Computed values

[B3LYP] HfO4Sn2 (#135): elastic constant C33 = 174.5 GPa, elastic constant C44 = 27.38 GPa, Poisson's ratio (Hill average) = 0.315
[DFT-PBEsol] AgAuIr4Y6 (#139), on the lattice of Y6Cu4AgAu: elastic constant C33 = 141.2 GPa, elastic constant C44 = 42.97 GPa, Poisson's ratio (Hill average) = 0.341, longitudinal speed of sound in a polycrystal = 3.814 km/s, transverse speed of sound in a polycrystal = 1.872 km/s, elastic Debye temperature = 227.0 K
[DFT (r2SCAN)] GaRh2SiY (#129): elastic constant C33 = 194.9 GPa, elastic constant C44 = 50.86 GPa, Poisson's ratio (Hill average) = 0.371, longitudinal speed of sound in a polycrystal = 5.277 km/s, transverse speed of sound in a polycrystal = 2.390 km/s, elastic Debye temperature = 312.5 K
[DFT-PBEsol] NbPtTa (#129): elastic constant C33 = 355.3 GPa, elastic constant C44 = 67.51 GPa, Poisson's ratio (Hill average) = 0.351, longitudinal speed of sound in a polycrystal = 4.607 km/s, transverse speed of sound in a polycrystal = 2.206 km/s, elastic Debye temperature = 288.4 K
[DFT (r2SCAN)] Zr6RuCd2 (P-62m): elastic constant C33 = 132.8 GPa, elastic constant C44 = 35.05 GPa, Poisson's ratio (Hill average) = 0.349, longitudinal speed of sound in a polycrystal = 4.382 km/s, transverse speed of sound in a polycrystal = 2.109 km/s, elastic Debye temperature = 253.2 K
[DFT (r2SCAN)] Cs2H5Ni (#123): elastic constant C33 = 41.37 GPa, elastic constant C44 = 17.90 GPa, Poisson's ratio (Hill average) = 0.235, longitudinal speed of sound in a polycrystal = 3.257 km/s, transverse speed of sound in a polycrystal = 1.917 km/s, elastic Debye temperature = 236.5 K
[HSE12s] CaCoGe (P4/nmm): elastic constant C33 = 61.03 GPa, elastic constant C44 = 39.33 GPa, Poisson's ratio (Hill average) = 0.189, longitudinal speed of sound in a polycrystal = 4.950 km/s, transverse speed of sound in a polycrystal = 3.065 km/s, elastic Debye temperature = 377.9 K
[hybrid DFT (HSE06)] Co4Zn3Sn (I4/mmm): elastic constant C33 = 263.6 GPa, elastic constant C44 = 123.7 GPa, Poisson's ratio (Hill average) = 0.266, longitudinal speed of sound in a polycrystal = 5.678 km/s, transverse speed of sound in a polycrystal = 3.205 km/s, elastic Debye temperature = 460.6 K